Simulation summary

At the r2SCAN level, tetragonal MgAu2O4 (I41/a) shows a volume of 11.8 Å³ per atom. At the r²SCAN+rVV10 level, rutile tin dioxide (P42/mnm) shows a static dielectric constant of 11.1. Experimentally, it has a static permittivity of 14 (cassiterite, natural mineral grains). According to r2SCAN, PbTe2 (P3m1) has a density of 7.38 g/cm³, an energy above competing phases of 63 meV/atom and a cohesive energy of 2.73 eV/atom. According to r²SCAN+rVV10, Ba2NiTiO5 (P63/mmc) has a volume of 16.0 Å³ per atom. At the r²SCAN+rVV10 level, triclinic K2Cd(SeO4)2·2H2O (P-1) shows a largest Brillouin figure n⁷p²/ρv of 124.9 10⁻⁹ m² s/kg, a change of the mean refractive index with pressure of 12.18 10⁻³ per GPa, a largest stress-optic coefficient of 6.86 per TPa and a largest acousto-optic figure of merit for longitudinal sound of 5.90 10⁻¹⁵ s³/kg. At the PBEsol level, LuGe (Cmcm) shows a resistivity at 300 K of 21.7 μΩ cm. At the r2SCAN level, NaGaOSe (P-62m) shows a formation energy of -1.53 eV per atom. At the r²SCAN+rVV10 level, orthorhombic thorium diarsenide (ThAs2) (Pnma) shows a density of 8.81 g/cm³, an energy above competing phases of -19 meV/atom, a cohesive energy of 5.39 eV/atom and a states at Fermi level of 0.06 per eV per atom.